[HSE06] GaP, O_{P}–Zn_{Ga} complex, charge -1, spin 1/2, about Cs symmetry, nucleus: P with 4 Ga at 2.36 to 2.37 Å, 6.0 Å from the atom with the most spin, mean of 2 alike (remark: this charge is never the stable one; the isotropic part lacks core polarization): principal ³¹P hyperfine value (smallest in size) = 62.0 MHz, principal ³¹P hyperfine value (middle in size) = 63.4 MHz, principal ³¹P hyperfine value (largest in size) = 77.9 MHz